First-principles data

At the GGA-PBEsol level, Ag2InAlSe4 (I-4) (temperature: 300) shows a c-axis lattice thermal conductivity at 300 K (BTE, PBEsol) of 0.81 W/mK.
According to r²SCAN, B4MnMo2W (Imm2, orthorhombic) has an atomic volume of 9.9 Å3/atom.
At the HSE level, Ag2Se3Si (Cc, monoclinic) shows a calculated direct band gap of 2.19 eV and a calculated SOC-corrected band gap of 1.99 eV.
At the r²SCAN level, CuLi3Nb4O12 (P1, triclinic) shows a bulk modulus of 133 GPa.
At the HSE06+D3 level, Cd3Te2S (P3m1) shows an atomic volume of 30.3 Å3/atom.
At the Boltzmann equation in r²SCAN+rVV10 level, MoSTe (P-3m1, trigonal) shows a fractional contribution of intermode tunnelling to κph at T = 300 K from the phonon Boltzmann equation in r2SCAN of 0.14 %, a ratio of κL in the most conductive direction to that in the least conductive at 300 K (Boltzmann transport, r²SCAN) of 42.86, a smallest eigenvalue of the κL tensor at 300 K (r2SCAN-BTE) of 0.89 W/mK, a mean relative spectral width of the phonon modes at 300 K from Boltzmann transport theory at the r²SCAN level of 0.35 % and an average lattice thermal conductivity at 300 K from the Boltzmann transport equation with r2SCAN of 25.70 W/mK.
At the HSE level, K2PdS2 (Immm) shows a calculated direct band gap of 2.82 eV.
According to r²SCAN+rVV10, 2H-MoSe2 has an enthalpy of formation of -0.75 eV atom⁻¹. In experiments on it, the formation enthalpy is -234.4 kJ/mol (298 K, fluorine combustion calorimetry).